{"formula": "rhombohedral Rb2Pu3TiO12", "sg": "R-3", "xc": "r2SCAN+U", "formation energy [eV per atom]": -2.6}
{"formula": "tetragonal Sc5Co2Cu", "sg": "I4/mcm", "xc": "r2SCAN meta-GGA", "formation energy [eV per atom]": -0.2}
{"formula": "orthorhombic La2CuIn3", "sg": "Pmm2", "xc": "r2SCAN meta-GGA", "formation energy [eV per atom]": -0.6}
{"formula": "tetragonal SrAgZnGa2", "sg": "I-4m2", "xc": "r2SCAN meta-GGA", "formation energy [eV per atom]": -0.4}